Calculated properties

compound, symmetry, system, method, remark, result
rhombohedral ordered MgS0.2Te0.8, R3m, -, GW (G₀W₀@r²SCAN), -, calculated smallest direct gap 3.398 eV
monoclinic CsVBr6, C2/m, -, HSE06, -, calculated band gap 1.39 eV
monoclinic Sn3S2BrCl, Cm, with the lattice vectors of Pb3S2BrCl, PBEsol, -, mean distance to the nearest neighbour 2.723 Å; mean distance from the Sn site to its 6 nearest neighbours 2.954 Å
orthorhombic V4WRu, Cmmm, ε_biax = -2% in the (001) plane, r2SCAN, without LO-TO splitting, top optical phonon 355 cm⁻¹
orthorhombic TaNbMo, Imma, with the lattice vectors of ZrNbMo, HSEsol, -, density of states within about 0.2 eV of the Fermi level 0.365 states/eV per atom
orthorhombic V3Cr2, Fmmm, -, r²SCAN-L, -, calculated band gap 0.00 eV
tetragonal AlNbO4, I4_1md, -, HSE06, -, calculated band gap 3.76 eV
rhombohedral Ga2Se2Te, R-3m, ε_biax = -0.5% in the (0001) plane, LDA, -, "density of states within about 0.2 eV of the Fermi level 0.287 states/eV per atom; energy relative to the unstrained cell 0.475 meV/atom; mean in-plane stress, positive in tension -0.683 GPa"